Calculated properties

r2SCAN gives the (001) surface plane of tetragonal BaO2 in #139 (10.1 Å thick) an avg. NN distance r_NN of 1.887 Å, a geometric slab thickness excluding atomic radii of 8.357 Å and a minimum distance between any two atoms of 1.490 Å.

SCAN gives the (110) surface plane of rock salt BaSe (13.9 Å thick) a theoretical direct band gap of 2.169 eV. Measurements on bulk BaSe (NaCl type, Fm-3m) find a smallest direct gap of 3.66 eV (single crystal, 2 K, direct gap at X point).

PBE predicts that AlBAsSb in #160 has a N(E) within ~0.4 eV of E_F of 0.201 states/eV per atom.

PBE gives the neutral Hf vacancy in Ta2HfC3 in #164 (supercell of 24 atoms) a N(E) within ~0.4 eV of E_F of 0.260 states/eV per atom.

PBEsol gives the (110) surface plane of Al2VSc in #47 (6.9 Å thick) a workfunction of 3.9 eV.

r2SCAN+D3(BJ)-ATM gives the (100) surface plane of ZrMgLi2O4 in #119 (8.4 Å thick) a γ_surf of 1.2 J/m^2.

LDA predicts that Sn3In in #139 (remark: doubtful: it includes the strain energy of another functional's geometry) has a ΔE_mix vs. I4/mmm In and I4/mmm Sn of 4.033 meV per atom.

rSCAN predicts that the (001) surface plane of ZnLi in #227 (4.5 Å thick) (remark: doubtful: it includes the strain energy of another functional's geometry) has a γ_surf of 0.8 J/m^2.

PBEsol gives the (11-20) surface of Co2PtNi2 in R3m (3.9 Å film) an avg. NN distance r_NN of 2.347 Å, a geometric slab thickness excluding atomic radii of 2.742 Å and a minimum distance between any two atoms of 2.191 Å.

LAK predicts that a neutral Ni vacancy in nickeline (NiAs) in P63/mmc (32-atom cell) has a N(E) within ~0.4 eV of E_F of 0.467 states/eV per atom.

SevenNet-0 (machine-learned potential) gives the (100) surface plane of Ni2GeSi in #31 (6.8 Å thick) a γ_surf of 1.3 J/m^2.

r2SCAN gives WSeTe in #186 (remark: doubtful: it includes the strain energy of another functional's geometry) an E_f of -0.3 eV atom⁻¹.

PBE gives N incorporated on the O sublattice in 2H-GaAgO2 (6.25% N-doped) a cell parameter a of 3.046 Å, a lattice constant c of 12.46 Å, a ⟨d⟩ from the doped site to its 4 NNs of 2.005 Å and a volume change per atom of 0.016 %.

PBEsol predicts that a neutral Li interstitial in HfZrTiGeO8 in I-4 (24-atom cell, from the pure elements) has an E_f of 0.5 eV.

PW91 predicts that Br incorporated on the S sublattice in a sheet of Ta4SeS (sublattice concentration 1/4) (remark: doubtful) has a workfunction of 3.8 eV.

EAM (force field) gives Pb4AuPd in #97 (remark: doubtful: it relaxed to a cell whose proportions differ from the given one's by over 8%) an incompressibility of 57 GPa.

rVV10 predicts that a sheet of GeSb2SeTe3 in R3m (1 layer) has an E_f of -0.1 eV atom⁻¹.

PBEsol gives the (11-20) surface plane of L11 AgPt in #166 (9.7 Å thick) a γ_surf of 1.8 J/m^2.

PBE predicts that CsCl-type CsBr has a cell volume per atom of 43 Å3/atom.

r2SCAN gives AlV2C MAX phase in #194 a N(E) within ~0.4 eV of E_F of 0.532 states/eV per atom.

PBEsol gives a sheet of Mo4SSeTe6 (remark: doubtful) a workfunction of 4.8 eV.

PBE+D3(BJ) predicts that Cs2GeCS in #187 has a N(E) within ~0.4 eV of E_F of 0.491 states/eV per atom.

PBE gives the (11-20) surface of In2Bi in P63/mmc (10.8 Å film) a N(E) within ~0.2 eV of E_F of 0.472 states/eV per atom.

PBEsol gives the (11-20) surface plane of TaTiCN in #160 (6.1 Å thick) a N(E) within ~0.2 eV of E_F of 0.412 states/eV per atom.